Simulation summary

* hexagonal NiMg₅ (space group P6̄2m, no. 189), Pt_Ni, 1 out of 6: HSE12 density of states within about 0.4 eV of the Fermi energy 0.302 states/eV per atom
* MAX-phase GaMo₂C, W_Mo, 1 out of 16: DFT-r2SCAN density of states within about 0.4 eV of the Fermi energy 0.551 states/eV per atom
* W2Mo2P5As3 (space group Cm): rev-vdW-DF2 density of states within about 0.4 eV of the Fermi energy 0.221 states/eV per atom
* Rh3Se8 (space group R-3): r2SCAN+rVV10 density of states within about 0.4 eV of the Fermi energy 0.322 states/eV per atom
* Mg3Y2CuAu (space group Amm2): DFT-HSE06 density of states within about 0.4 eV of the Fermi energy 0.471 states/eV per atom, mixing energy relative to Mg₃Y₂Cu₂ and Mg₃Y₂Au₂ in the Cmmm structure -8.229 meV per atom
* Sc4As3Se (space group Cmmm), neutral As vacancy (site 2 of 2), 32-atom cell: SG4 density of states within about 0.4 eV of the Fermi energy 0.345 states/eV per atom
* tetragonal CdNaK₂F₆ (space group I4/m, no. 87), V_F⁰ (2-fold site), 30-atom host supercell: DFT (LDA) (remark: doubtful: the average over energy may be far from the value at the Fermi level itself, and can even change the other way) density of states within about 0.4 eV of the Fermi energy 0.511 states/eV per atom
* hexagonal calcium iridate (space group P6₃22, no. 182), Sb_Ir, 1 out of 6: DFT-r2SCAN density of states within about 0.4 eV of the Fermi energy 0.385 states/eV per atom